LAK on r2SCAN geometries predicts that an H atom (neighbours Zn at 1.85 Å (which has 4 O); nearest O at 2.18 and 2.38 Å) with the most spin in its sphere at interstitial H (charge 0; as H on metal; nearest metals Zn at 1.9 Å, Zn at 2.8 Å, Zn at 3.0 Å, In at 3.0 Å and In at 3.1 Å) in amorphous indium-zinc oxide (5:1 In:Zn) (remark: a learned potential made the glass; this form is never the stable one in HSE06) has a s-channel spin population in the atom's projector augmented-wave sphere of 0.292 electrons.
HSE06 on r2SCAN geometries gives an O atom (neighbours Zn at 2.03 Å (which has 4 O), Ga at 2.14 Å (4 O), In at 2.20 Å (4 O), In at 2.26 Å (6 O); 2.7 Å from the defect) at an O vacancy (charge +1; the missing O was bonded to 2 In and 1 Ga; nearest metals Ga at 1.8 Å, In at 2.0 Å, In at 2.9 Å, In at 3.3 Å and Zn at 3.3 Å) in amorphous InGaZnO_x (In/Ga/Zn molar ratio 3/1/1) (remark: a learned potential made the glass; this form is never the stable one in HSE06) a s-channel spin population in the atom's projector augmented-wave sphere of 0.020 electrons and an α minus β p-electron population in the atom's PAW sphere of 0.106 electrons.
HSE06 on r2SCAN geometries gives an O atom (neighbours Ga at 1.84 Å (which has 4 O), Ga at 1.88 Å (3 O), Zn at 2.00 Å (4 O); 2.92 Å from the defect) at an O vacancy (charge +1; the missing O was bonded to 2 Ga and 2 Zn; nearest metals Zn at 1.6 Å, Ga at 1.8 Å, Ga at 2.3 Å, Zn at 2.4 Å and Ga at 3.4 Å) in amorphous InGaZnO_x (In/Ga/Zn molar ratio 1/3/2) (remark: a learned potential made the glass; this form is never the stable one in HSE06) a s-channel spin population in the atom's projector augmented-wave sphere of 0.007 electrons and an α minus β p-electron population in the atom's PAW sphere of 0.051 electrons.
r2SCAN meta-GGA gives an O atom (neighbours Ga at 1.85 Å (which has 4 O), Ga at 1.87 Å (3 O), Zn at 1.99 Å (4 O); 2.69 Å from the defect) at an O vacancy (charge +1; the missing O was bonded to 1 In, 1 Ga and 2 Zn; nearest metals Ga at 1.8 Å, In at 2.1 Å, Zn at 2.3 Å, Zn at 2.5 Å and In at 3.6 Å) in amorphous InGaZnO4 (cooled at 270 K/ps) (remark: a learned potential made the glass; this form is never the stable one in HSE06) a s-channel spin population in the atom's projector augmented-wave sphere of 0.005 electrons and an α minus β p-electron population in the atom's PAW sphere of 0.039 electrons.
r2SCAN meta-GGA gives an In atom (neighbours O at 2.05, 2.06, 2.19, 2.24 and 2.30 Å; nearest metal Zn at 3.06 Å; 4.37 Å from the defect) at an O vacancy (charge +1; the missing O was bonded to 1 Ga and 2 Zn; nearest metals Ga at 1.8 Å, Zn at 2.0 Å, Zn at 2.3 Å, Zn at 3.1 Å and Zn at 3.1 Å) in amorphous InGaZnO_x (In/Ga/Zn molar ratio 1/1/4) (remark: a learned potential made the glass; this form is never the stable one in HSE06) a s-channel spin population in the atom's projector augmented-wave sphere of 0.002 electrons, an α minus β p-electron population in the atom's PAW sphere of 0.002 electrons and a d-projected spin population within the atomic PAW sphere of 0.000 electrons.
HSE06 on r2SCAN geometries gives an O atom (neighbours Ga at 1.85 Å (which has 4 O), Zn at 1.98 Å (4 O), Zn at 2.05 Å (3 O), Zn at 2.13 Å (3 O); 3.21 Å from the defect) at an O vacancy (charge +1; the missing O was bonded to 1 Ga and 3 Zn; nearest metals Zn at 2.0 Å, Zn at 2.1 Å, Zn at 2.3 Å, Zn at 3.0 Å and Ga at 3.0 Å) in amorphous gallium-zinc oxide (1:2 Ga:Zn) (remark: a learned potential made the glass; this form is never the stable one in HSE06) a s-channel spin population in the atom's projector augmented-wave sphere of 0.005 electrons and an α minus β p-electron population in the atom's PAW sphere of 0.060 electrons.
r2SCAN meta-GGA predicts that an In atom (neighbours O at 2.01, 2.06, 2.19, 2.20 and 2.40 Å; nearest metal In at 3.17 Å; 3.94 Å from the defect) at an O vacancy holding two H (charge +1; as one H on metal and a hydroxyl; the missing O was bonded to 2 In and 1 Ga; nearest metals Ga at 1.9 Å, In at 2.4 Å, In at 2.5 Å, Zn at 3.2 Å and Zn at 3.7 Å) in amorphous InGaZnO_x (In/Ga/Zn molar ratio 5/1/6) (remark: a learned potential made the glass; this form is never the stable one in HSE06) has a s-channel spin population in the atom's projector augmented-wave sphere of 0.003 electrons, an α minus β p-electron population in the atom's PAW sphere of 0.001 electrons and a d-projected spin population within the atomic PAW sphere of 0.000 electrons.
LAK on r2SCAN geometries predicts that a Zn atom (neighbours O at 1.91, 1.92 and 2.00 Å; nearest metal Zn at 3.00 Å; 2.01 Å from the defect) at an O vacancy (charge +1; the missing O was bonded to 1 In and 3 Zn; nearest metals Zn at 1.9 Å, Zn at 2.0 Å, Zn at 2.4 Å, In at 2.6 Å and Zn at 3.1 Å) in amorphous indium-zinc oxide (1:3 In:Zn) (remark: a learned potential made the glass; it may ionize in a larger cell; this form is never the stable one in HSE06) has a s-channel spin population in the atom's projector augmented-wave sphere of 0.030 electrons, an α minus β p-electron population in the atom's PAW sphere of 0.035 electrons and a d-projected spin population within the atomic PAW sphere of 0.008 electrons.
LAK on r2SCAN geometries gives a Ga atom (neighbours O at 1.83, 1.86, 1.87 and 1.87 Å; nearest metal Ga at 2.78 Å; 4.01 Å from the defect) at an O vacancy (charge +1; the missing O was bonded to 3 Ga; nearest metals Ga at 1.7 Å, Ga at 2.0 Å, Ga at 2.3 Å, Ga at 3.1 Å and Ga at 3.6 Å) in amorphous Ga2O3 (remark: a learned potential made the glass; this form is never the stable one in HSE06) a s-channel spin population in the atom's projector augmented-wave sphere of 0.005 electrons, an α minus β p-electron population in the atom's PAW sphere of 0.004 electrons and a d-projected spin population within the atomic PAW sphere of 0.000 electrons.
LAK on r2SCAN geometries predicts that a Ga atom (neighbours O at 1.85, 1.86, 1.89 and 1.89 Å; nearest metal In at 3.02 Å; 2.02 Å from the defect) at an O vacancy (charge +1; the missing O was bonded to 1 In and 2 Ga; nearest metals Ga at 1.6 Å, Ga at 2.0 Å, In at 2.5 Å, Zn at 3.4 Å and Zn at 3.5 Å) in amorphous InGaZnO_x (In/Ga/Zn molar ratio 2/1/2) (remark: a learned potential made the glass; the structure isn't a minimum in HSE06; it may ionize in a larger cell; this form is never the stable one in HSE06) has a s-channel spin population in the atom's projector augmented-wave sphere of -0.002 electrons, an α minus β p-electron population in the atom's PAW sphere of -0.002 electrons and a d-projected spin population within the atomic PAW sphere of 0.004 electrons.
HSE06 on r2SCAN geometries gives an H atom (neighbours Zn at 1.70 Å (which has 5 O), In at 2.07 Å (4 O), In at 2.43 Å (5 O); nearest O at 2.40 and 2.41 Å) with the most spin in its sphere at interstitial H (charge 0; as H on metal; nearest metals Zn at 1.7 Å, In at 2.1 Å, In at 2.4 Å, In at 3.0 Å and In at 3.3 Å) in amorphous indium-zinc oxide (1:1 In:Zn) (remark: a learned potential made the glass; the structure isn't a minimum in HSE06; this form is never the stable one in HSE06) a s-channel spin population in the atom's projector augmented-wave sphere of 0.192 electrons.
HSE06 on r2SCAN geometries predicts that an In atom (neighbours O at 2.03, 2.12, 2.20, 2.22 and 2.25 Å; nearest metal Zn at 3.14 Å; 2.03 Å from the defect) at an O vacancy holding one H (charge 0; as H on metal; the missing O was bonded to 2 In, 1 Ga and 1 Zn; nearest metals In at 2.0 Å, In at 2.0 Å, In at 2.6 Å, In at 3.3 Å and Ga at 3.5 Å) in amorphous InGaZnO_x (In/Ga/Zn molar ratio 5/1/3) (remark: a learned potential made the glass; the structure isn't a minimum in HSE06; it may ionize in a larger cell; this form is never the stable one in HSE06) has a s-channel spin population in the atom's projector augmented-wave sphere of 0.036 electrons, an α minus β p-electron population in the atom's PAW sphere of 0.027 electrons and a d-projected spin population within the atomic PAW sphere of 0.010 electrons.
HSE06 on r2SCAN geometries predicts that a Zn atom (neighbours O at 1.89, 1.92 and 1.96 Å; nearest metal Zn at 2.75 Å; 1.67 Å from the defect) at an O vacancy (charge +1; the missing O was bonded to 1 In and 3 Zn; nearest metals Zn at 1.3 Å, Zn at 1.7 Å, Zn at 2.3 Å, In at 2.6 Å and Zn at 3.3 Å) in amorphous In-Zn oxide (In:Zn = 1:5) (remark: a learned potential made the glass; it may ionize in a larger cell; this form is never the stable one in HSE06) has a s-channel spin population in the atom's projector augmented-wave sphere of 0.048 electrons, an α minus β p-electron population in the atom's PAW sphere of 0.053 electrons and a d-projected spin population within the atomic PAW sphere of 0.009 electrons.
r2SCAN meta-GGA predicts that a Zn atom (neighbours O at 1.96, 1.97, 1.99 and 2.01 Å; nearest metal Zn at 2.86 Å; 5.09 Å from the defect) at an O vacancy (charge +1; the missing O was bonded to 1 Ga and 3 Zn; nearest metals Ga at 1.9 Å, Zn at 2.5 Å, Zn at 2.6 Å, Zn at 2.7 Å and Ga at 3.6 Å) in amorphous gallium-zinc oxide (1:1 Ga:Zn) (remark: a learned potential made the glass; this form is never the stable one in HSE06) has a s-channel spin population in the atom's projector augmented-wave sphere of 0.002 electrons, an α minus β p-electron population in the atom's PAW sphere of 0.002 electrons and a d-projected spin population within the atomic PAW sphere of 0.001 electrons.
HSE06 on r2SCAN geometries gives a Ga atom (neighbours O at 1.81, 1.82, 1.85 and 1.91 Å; nearest metal Zn at 3.08 Å; 3.66 Å from the defect) at an O vacancy (charge +1; the missing O was bonded to 1 Ga and 2 Zn; nearest metals Zn at 1.5 Å, Ga at 2.0 Å, Zn at 2.8 Å, Ga at 3.0 Å and Zn at 3.1 Å) in amorphous gallium-zinc oxide (2:1 Ga:Zn) (remark: a learned potential made the glass; this form is never the stable one in HSE06) a s-channel spin population in the atom's projector augmented-wave sphere of 0.002 electrons, an α minus β p-electron population in the atom's PAW sphere of 0.002 electrons and a d-projected spin population within the atomic PAW sphere of 0.001 electrons.
LAK on r2SCAN geometries predicts that an O atom (neighbours Ga at 1.87 Å (which has 3 O), In at 2.26 Å (6 O), In at 2.27 Å (6 O), In at 2.39 Å (6 O); 2.6 Å from the defect) at an O vacancy (charge +1; the missing O was bonded to 1 In and 2 Ga; nearest metals Ga at 1.9 Å, Ga at 2.0 Å, In at 2.5 Å, In at 2.9 Å and Ga at 3.2 Å) in amorphous indium-gallium oxide (1:1 In:Ga) (remark: a learned potential made the glass; it may ionize in a larger cell; this form is never the stable one in HSE06) has a s-channel spin population in the atom's projector augmented-wave sphere of 0.009 electrons and an α minus β p-electron population in the atom's PAW sphere of 0.057 electrons.
r2SCAN meta-GGA gives an O atom (neighbours Ga at 1.83 Å (which has 3 O), Zn at 1.98 Å (4 O), In at 2.17 Å (6 O); 3.24 Å from the defect) at an O vacancy (charge +1; the missing O was bonded to 2 In and 2 Ga; nearest metals Ga at 1.8 Å, Ga at 1.9 Å, In at 2.2 Å, In at 2.4 Å and Ga at 3.5 Å) in amorphous InGaZnO_x (In/Ga/Zn molar ratio 3/2/1) (remark: a learned potential made the glass; this form is never the stable one in HSE06) a s-channel spin population in the atom's projector augmented-wave sphere of 0.004 electrons and an α minus β p-electron population in the atom's PAW sphere of 0.063 electrons.
HSE06 on r2SCAN geometries gives an In atom (neighbours O at 2.02, 2.05, 2.06 and 2.13 Å; nearest metal Ga at 3.24 Å; 2.78 Å from the defect) at an O vacancy (charge +1; the missing O was bonded to 2 In and 2 Ga; nearest metals Ga at 1.9 Å, In at 2.3 Å, Ga at 2.5 Å, In at 2.8 Å and In at 3.6 Å) in amorphous InGaZnO_x (In/Ga/Zn molar ratio 2/3/1) (remark: a learned potential made the glass; it may ionize in a larger cell; this form is never the stable one in HSE06) a s-channel spin population in the atom's projector augmented-wave sphere of 0.003 electrons, an α minus β p-electron population in the atom's PAW sphere of 0.002 electrons and a d-projected spin population within the atomic PAW sphere of 0.001 electrons.
r2SCAN meta-GGA gives an O atom (neighbours Ga at 1.82 Å (which has 4 O), Ga at 1.94 Å (5 O), Ga at 1.95 Å (4 O); 4.22 Å from the defect) at an O vacancy holding one H (charge 0; as H on metal; the missing O was bonded to 1 In and 3 Ga; nearest metals Ga at 1.8 Å, Ga at 2.0 Å, Ga at 2.4 Å, In at 2.5 Å and Ga at 3.3 Å) in amorphous In-Ga-Zn oxide (In:Ga:Zn = 1:4:1) (remark: a learned potential made the glass; this form is never the stable one in HSE06) a s-channel spin population in the atom's projector augmented-wave sphere of 0.009 electrons and an α minus β p-electron population in the atom's PAW sphere of 0.061 electrons.
r2SCAN meta-GGA predicts that a Zn atom (neighbours O at 1.97, 2.03, 2.09 and 2.10 Å; H at 1.70 Å; nearest metal Zn at 2.95 Å; 1.7 Å from the defect) at interstitial H (charge 0; as H on metal; nearest metals Zn at 1.7 Å, In at 2.3 Å, Zn at 2.5 Å, Ga at 2.6 Å and Ga at 3.2 Å) in amorphous InGaZnO_x (In/Ga/Zn molar ratio 1/3/6) (remark: a learned potential made the glass; the structure isn't a minimum in HSE06; this form is never the stable one in HSE06) has a s-channel spin population in the atom's projector augmented-wave sphere of -0.012 electrons, an α minus β p-electron population in the atom's PAW sphere of 0.006 electrons and a d-projected spin population within the atomic PAW sphere of 0.066 electrons.
HSE06 on r2SCAN geometries gives an O atom (neighbours In at 2.08 Å (which has 5 O), In at 2.17 Å (4 O), In at 2.19 Å (5 O); 2.56 Å from the defect) at an O vacancy (charge +1; the missing O was bonded to 2 In and 2 Zn; nearest metals In at 1.7 Å, Zn at 2.2 Å, Zn at 2.5 Å, In at 2.6 Å and Zn at 2.9 Å) in amorphous indium-zinc oxide (1:2 In:Zn) (remark: a learned potential made the glass; it may ionize in a larger cell; this form is never the stable one in HSE06) a s-channel spin population in the atom's projector augmented-wave sphere of 0.007 electrons and an α minus β p-electron population in the atom's PAW sphere of 0.063 electrons.
LAK on r2SCAN geometries predicts that an O atom (neighbours Ga at 1.81 Å (which has 3 O), Zn at 2.00 Å (4 O), Zn at 2.01 Å (4 O), Zn at 2.16 Å (4 O); 2.85 Å from the defect) at an O vacancy (charge +1; the missing O was bonded to 2 Ga and 1 Zn; nearest metals Ga at 1.6 Å, Zn at 1.8 Å, Ga at 2.1 Å, Zn at 3.4 Å and Zn at 3.4 Å) in amorphous gallium-zinc oxide (1:5 Ga:Zn) (remark: a learned potential made the glass; this form is never the stable one in HSE06) has a s-channel spin population in the atom's projector augmented-wave sphere of 0.003 electrons and an α minus β p-electron population in the atom's PAW sphere of 0.066 electrons.
HSE06 on r2SCAN geometries predicts that an O atom (neighbours Ga at 1.86 Å (which has 4 O), Ga at 1.95 Å (4 O), Ga at 2.02 Å (4 O); 2.91 Å from the defect) at an O vacancy (charge +1; the missing O was bonded to 2 Ga and 1 Zn; nearest metals Ga at 1.8 Å, Ga at 2.1 Å, Zn at 2.4 Å, Ga at 2.8 Å and Ga at 3.2 Å) in amorphous gallium-zinc oxide (5:1 Ga:Zn) (remark: a learned potential made the glass; this form is never the stable one in HSE06) has a s-channel spin population in the atom's projector augmented-wave sphere of 0.016 electrons and an α minus β p-electron population in the atom's PAW sphere of 0.038 electrons.
LAK on r2SCAN geometries gives an O atom (neighbours Zn at 1.92 Å (which has 4 O), Zn at 1.92 Å (4 O), In at 2.13 Å (6 O); 2.59 Å from the defect) with the most spin in its sphere at interstitial H (charge 0; as H on metal; nearest metals Zn at 1.7 Å, Zn at 1.8 Å, Zn at 3.0 Å, In at 3.6 Å and In at 3.7 Å) in amorphous InGaZnO_x (In/Ga/Zn molar ratio 3/1/2) (remark: a learned potential made the glass; the structure isn't a minimum in HSE06; this form is never the stable one in HSE06) a s-channel spin population in the atom's projector augmented-wave sphere of 0.005 electrons and an α minus β p-electron population in the atom's PAW sphere of 0.176 electrons.